First-principles data

Crystal, Space group, Case, Method, Result, observed
CaScSeS, R3m, -, RPA@r²SCAN, formation energy -2.1 eV per atom, -
γ-InSe, R3m, +1.2% biaxial strain in the (0001) plane, r²SCANh, computed band gap 1.0 eV, "unstrained InSe (γ, R3m): band gap = 1.25 eV (single crystal, 298 K, PL peak energy, exfoliated multilayer flake about 20 nm thick, photoluminescence)"
Hg4MgSe4Te2Zn, #8, -, r²SCAN, lowest optical phonon at the zone centre (negative if imaginary) 20.29 cm⁻¹, -
O3Sr, #41, -, r²SCAN, longest distance from Sr to its first shell of neighbours 3.268 Å, -
AgCaSe4SrY, #10, "biaxially strained by +1.6% in the (001) plane, cell otherwise fixed", rSCAN, computed band gap 1.4 eV, -
AuS3Sb, #36, -, r²SCAN+D3(BJ), computed smallest direct gap 1.018 eV, -
AsB2N, #115, -, GGA-PBEsol, lowest optical phonon at the zone centre (negative if imaginary) 308.3 cm⁻¹, -
Cd2O8Zr3, #12, uniaxially strained by -0.8% along [001], GGA-PBEsol, computed band gap 3.2 eV, -